According to r2SCAN+rVV10, delafossite AgAlO2 in R-3m has a net magnetic moment of 0.00 μB per atom.
According to r²SCAN, Ba3PdGe2 in Cmcm, no. 63 has a net magnetic moment of 0.00 μB per atom.
At the r²SCAN level, Na2Si25C24H15I in P1, no. 1 shows a computed band gap of 2.68 eV.
At the r²SCAN level, the (1 9 2) Ga5Al4SbAs6P2 surface in Imm2, no. 44 shows a surface energy of 0.77 J/m².
According to r2SCAN+D4, the (1 1 0) BiHgO2Cl surface in C2/c, no. 15 has a surface energy of 0.43 J/m².
According to r2SCAN+U, LiFeSb2O7 in C222_1, no. 20 has a largest atomic moment of 3.99 μB, a magnetisation of 0.00 T and a lead of parallel spins over the best other order of -82 meV per magnetic atom.
According to r²SCAN, a dilute Cu solute in Re2CoOs in Cmcm, no. 63 has a heat of solution of Cu of 0.56 eV, a heat of solution of Cu at saturation of 0.56 eV, a change of volume by one atom of Cu of 1.4 Å³ and an excess of the heat at saturation over that from the element of 0.00 eV.
According to HSE06, Tl4TiS4 in P-43m, no. 215 has a computed band gap of 1.97 eV.
According to LDA, NbGe2 in Pnma, no. 62 has a density of 8.07 g/cm³, an energy above competing phases of 108 meV/atom and a states at Fermi level of 0.55 per eV per atom. When NbGe2 (CrSi2 type, P6222) is measured, the density is 8.295 g/cm³ (X-ray density).
According to r²SCAN, Li3CuHgZnSnSiS8 in P2 has a formation energy of -0.89 eV per atom.
According to r2SCAN+rVV10, Th3N3BrF2 in R-3m (remark: without spin-orbit coupling) has a computed band gap of 0.05 eV.
According to HSE06, BaTiSiO5 in P2_1/c, no. 14 has a net magnetic moment of 0.00 μB per atom.
According to BEEF-vdW, the H interstitial (H_i) in Lu2NiGe6 in C2/m, no. 12 (remark: in a cell of 18 atoms) has a binding energy of one added H atom of -0.59 eV and a volume that one added H atom takes up of 2.1 Å³.
According to PBEsol, a neutral Pd vacancy (VPd) in BaPdPt2 in R-3m, no. 166 has a change of the net moment by a vacancy of 0.00 μB.
At the r²SCAN level, Co2O3 in Pbcn shows a bulk modulus of 287 GPa.
At the r²SCAN level, Ir5Si4 in P2_1/m, no. 11 shows a net magnetic moment of 0.00 μB per atom.
According to DD-RSH-CAM with spin-orbit coupling, Li9WN5 in I-4, no. 82 has a computed band gap of 4.58 eV.
According to r²SCAN, a neutral S vacancy in NiHfS2 in P3m1 has a change of the net moment by a vacancy of 0.00 μB.
According to r²SCAN, CaCeSc4Nb6O24 in P-1 has a volume of 12.1 Å³ per atom.
According to r²SCAN, LuIrAl4GeSi in R3m, no. 160 has a formation energy of -0.61 eV per atom.
At the r²SCAN level, KTi2O2N in P6_3/mmc, no. 194 shows a net magnetic moment of 0.00 μB per atom.
At the HSE06 level, Ga3BN4 in Cm, no. 8 shows a computed least direct gap of 3.67 eV.
At the r²SCAN level, the (-1 1 1) OsSi2P4 surface in P1, no. 1 (remark: may be polar) shows a surface energy of 1.35 J/m².
According to r²SCAN, Mo2Rh in P2_1/m, no. 11 has a volume of 15.0 Å³ per atom.
At the r²SCAN level, a dilute Cu solute in V8C7 in P4_332, no. 212 shows a heat of solution of Cu of 2.67 eV, a heat of solution of Cu at saturation of 2.67 eV, a change of volume by one atom of Cu of 0.3 Å³ and an excess of the heat at saturation over that from the element of 0.00 eV.
According to HSE06, Li2LaCoH8 in P-3m1, no. 164 has a computed least direct gap of 3.45 eV and a computed band gap with spin-orbit coupling of 2.61 eV.
According to self-consistent phonons (a learned potential corrected by r2SCAN, on DFT's structure as the potential relaxed it when warm), SrAgAsO4 in Cmcm (temperature: 300) has a lowest static frequency in the superlattice at 300 K by SCPH in a potential corrected to r2SCAN of -22 cm⁻¹, a static frequency of the softest mode that doubles the cell at 300 K by SCPH in a potential corrected to r2SCAN of -22 cm⁻¹, a static frequency of the lowest optical mode at Γ at 300 K by SCPH in a potential corrected to r2SCAN of 34 cm⁻¹, an anharmonicity σ, with zero-point motion, at 300 K by SCPH in a potential corrected to r2SCAN of 0.27, a volume at 300 K by SCPH in a potential corrected to r2SCAN of 15.31 Å³ per atom and an anharmonicity σ, without zero-point motion, at 300 K by SCPH in a potential corrected to r2SCAN of 0.28.
According to r²SCAN, HfZnSi in I4/mmm, no. 139 has a density of 9.38 g/cm³, a cohesive energy of 4.67 eV/atom and a states at Fermi level of 0.371 per eV per atom.
According to r²SCAN, InZr2N3 in P2_1/m, no. 11 has a formation energy of -1.31 eV per atom.
According to r2SCAN+rVV10, Na2Sn3B3N3Se4 in P321, no. 150 has a computed band gap of 0.49 eV.
According to r²SCAN, Co24Zn7GaN6 in R-3m (remark: the magnetic order is undecided) has a net magnetic moment of 0.77 μB per atom.
At the r²SCAN level, a neutral Zn vacancy (VZn) in ScIrZn in Cmcm, no. 63 (Zn-rich) shows a formation energy of 1.85 eV.